r²SCAN predicts that a neutral Mn interstitial (Mn_i) in Mn5O8 (space group C2/m, No. 12) (26-atom cell, Mn-rich) (remark: doubtful: it includes the strain energy of another functional's geometry) has a defect formation energy of 0.59 eV.
MS2 predicts that a neutral Ta antisite on the Nb site (TaNb) in Ta3Nb (space group Fm-3m, No. 225) (32-atom cell, Nb-rich) (remark: doubtful: it includes the strain energy of another functional's geometry) has a defect formation energy of 0.00 eV.
r²SCAN gives a neutral O interstitial (O_i) in CuO (space group P42/mmc, No. 131) (32-atom cell, Cu-rich) (remark: doubtful: it includes the strain energy of another functional's geometry) a defect formation energy of 3.32 eV.
PET-OMat-S (machine-learned potential) gives a neutral Bi monovacancy (VBi) in demicheleite-(I) (BiSI) (24-atom cell, from the pure elements) (remark: doubtful: it relaxed to a cell whose proportions differ from the given one's by over 8%) a defect formation energy of 2.55 eV.